Q: What does r²SCAN+U give for orthorhombic BaAl2VO6 [No. 36]?
A: The V/N is 13 Å³/atom.

Q: What does DFT (r2SCAN) give for HfTi2Nb4Mo [C2/m]?
A: The V/N is 18 Å³/atom.

Task: estimate the perturbation theory (r²SCAN) result for 2H-molybdenum(IV) telluride [No. 194].
Answer: ε_∞ (AMSET input) 15.4

Task: estimate the HSE06, on the structure from r²SCAN, of the electrons alone, at long wavelengths result for orthorhombic Gd2AlSbO7 [No. 74].
Answer: birefringence Δn 0.038 and refraction index 1.963

Q: What does Boltzmann equation in PET-MAD, on a structure that the potential relaxed and DFT didn't give for hexagonal LiTaSe2 [No. 194] (temperature: 300)?
A: The directionally averaged lattice contribution to the thermal conductivity at 300 K (MLFF + BTE) is 8.38 W m-1 K-1, the maximum directional lattice thermal conductivity κ_lat at T = 300 K (BTE with MLIP force constants) is 10.93 W m-1 K-1, the lowest principal lattice thermal conductivity (LTC) at 300 K from a phonon BTE calculation with a machine learning potential (MLP) is 3.29 W m-1 K-1, the κ_L,max/κ_L,min at 300 K (MLIP, BTE) is 3.32, the isotropic average of κ_l at 300 K in the absence of isotopic disorder (MLFF-based Boltzmann transport calculation) is 8.66 W m-1 K-1 and the phonon ⟨Γ/ω⟩ at 300 K (MLIP, BTE) is 2.47 %.

Task: estimate the DFT (r2SCAN) result for tetragonal W4Cu2Ga7Al2Ge [No. 111].
Answer: calculated bandgap 0.0 eV

Task: estimate the r²SCAN+U result for orthorhombic iron(III) titanate [No. 60].
Answer: net magnetization 0.0 Bohr magnetons per atom

Q: What does G₀W₀@r²SCAN give for ZnIrSbS2 [Pca21]?
A: The calculated minimum direct gap minus fundamental gap from G0W0, excluding exciton binding is 0.25 eV.